Computed values

* Tl2WCl6 (111) surface (space group Fm-3m, #225), d_slab = 11.6 Å: DFT-PBE surface energy 0.04 J/m2
* Hf2ZrTi2N5 (space group I4/mmm), (110) surface, 8.8 Å film: PET-MAD-S 1.6 (machine-learned potential) surface energy 1.36 J/m2
* AlB2-type molybdenum diboride (11-20) surface, d_slab = 13.6 Å: DFT (r2SCAN) surface energy 2.20 J/m2
* Ti4VCN4 (001) surface (space group Immm, #71), d_slab = 14.9 Å: DFT (r2SCAN) (remark: doubtful: it includes the strain energy of another functional's geometry) surface energy 2.99 J/m2
* hcp Hf (space group P63/mmc), (10-10) surface, 11.0 Å film: DFT (r2SCAN) (remark: doubtful: it includes the strain energy of another functional's geometry) surface energy 2.11 J/m2
* rock-salt chromium monotelluride (001) surface, d_slab = 14.3 Å: r²SCAN+rVV10 (remark: doubtful: it includes the strain energy of another functional's geometry) surface energy 0.57 J/m2
* SrCaTi2O6 (space group I-42m), (100) surface, 5.4 Å film: MACE-MPA-0 (machine-learned potential) surface energy 0.75 J/m2
* SnSeS (space group Imma), (110) surface, 10.6 Å film: PET-OMAD-S (machine-learned potential) surface energy 0.33 J/m2
* NaNCO (11-20) surface (space group R3m, #160), d_slab = 3.5 Å: DFT (r2SCAN) surface energy 0.23 J/m2
* CuAl4 (001) surface (space group Immm, #71), d_slab = 14.0 Å: EAM (force field) surface energy 1.02 J/m2
* MnSiSb2 (11-20) surface (space group P3m1, #156), d_slab = 4.0 Å: DFT (LDA) surface energy 0.60 J/m2
* RuCoSi4 (110) surface (space group C2/m, #12), d_slab = 7.1 Å: DFT-PBEsol surface energy 2.02 J/m2
* geikielite (magnesium metatitanate) (space group R-3, #148), (0001)-oriented surface, d_slab = 18.5 Å: DFT (LDA) (remark: doubtful: it includes the strain energy of another functional's geometry) surface energy 1.28 J/m2
* RbKLa2Te4 (010) surface (space group C2/m, #12), d_slab = 7.1 Å: vdW-DF-cx (remark: doubtful: it includes the strain energy of another functional's geometry) surface energy 0.64 J/m2
* Sc3RuC4 (space group Immm), (100) surface, 8.2 Å film: PET-OMat-S (machine-learned potential) surface energy 1.56 J/m2
* face-centered cubic palladium (001) surface, d_slab = 21.3 Å: DFT-PBEsol surface energy 1.90 J/m2 [expt.: Pd (fcc, Fm-3m): mean surface energy 2.1 J/m²]
* cotunnite-type barium hydride (010) surface, d_slab = 10.3 Å: DFT-PBE (remark: doubtful: it includes the strain energy of another functional's geometry) surface energy 0.45 J/m2
* rock-salt hafnium mononitride (001) surface (space group Fm-3m, #225), d_slab = 11.3 Å: DFT (r2SCAN) (remark: doubtful: it includes the strain energy of another functional's geometry) surface energy 1.67 J/m2
* Si3C2Ge (100) surface (space group Imm2, #44), d_slab = 7.8 Å: PET-OMAD-S (machine-learned potential) surface energy 1.63 J/m2
* TaWO4 (space group Cmmm), (010) surface, 10.6 Å film: DFT-PBEsol surface energy 1.57 J/m2
* NbWGe2Si2 (010) surface (space group Amm2, #38), d_slab = 7.0 Å: DFT-PBE surface energy 1.88 J/m2
* B1 magnesia (110) surface, d_slab = 10.5 Å: DFT-PBE surface energy 2.14 J/m2 [expt.: MgO (Fm-3m): mean surface energy 1.2 J/m² (approximate)]
* LiAlS2 (lithium aluminum disulfide) (space group P3m1, #156), (11-20)-oriented surface, d_slab = 5.6 Å: PBEsol+D3 (remark: doubtful: it includes the strain energy of another functional's geometry) surface energy 0.60 J/m2
* NiCoAl (110) surface (space group F-43m, #216), d_slab = 9.7 Å: MEAM (force field) surface energy 1.11 J/m2